Simulation summary

formula & system & functional & remark & result \\
\hline
CHCHC* → CHC* + CH* over Ni-terminated δ-Ni$_{2}$Si (100) (b < a < c) & - & r2SCAN+rVV10//rev-vdW-DF2 & the same calculation in rev-vdW-DF2 missed its lab check & activation barrier relative to the adsorbed reactant 1.99 eV \\
the reactant complex of the gas-phase silylation RhCl3 + Si2H6 → Rh(SiH3)Cl2 + SiH3Cl & singlet & ωB97X-D3(BJ) & - & r_Si–Cl (bond formed during the reaction) 3.13 Å; MBO of the Si–Cl bond that forms in the reaction 0.04 \\
gaseous InMe3(PH3) & name: trimethyl(phosphine)indium & ωB97M-V//ωB97X-D3(BJ) & - & proportion of In 5p character in the extra electron's orbital at the fragmented anion geometry 55 %; proportion of In 5s character in the extra electron's orbital at the fragmented anion geometry 18 %; proportion of C 2p character in the extra electron's orbital at the fragmented anion geometry 9 %; proportion of H 1s character in the extra electron's orbital at the fragmented anion geometry 7 %; excess-electron MO character beyond the occupied free-atom AO shells in the dissociated anion 8 %; r.m.s. radius of the captured electron's orbital in the anion after dissociation 2.4 Å \\
surface reaction cyclo[CCHCHCHCH](ads) → cyclo[CCCHCHCH](ads) + H(ads) on NiAl(110) with mixed Al/Ni termination & - & optB88-vdW//rev-vdW-DF2 & the same calculation in rev-vdW-DF2 missed its lab check & activation barrier relative to the adsorbed reactant 0.69 eV \\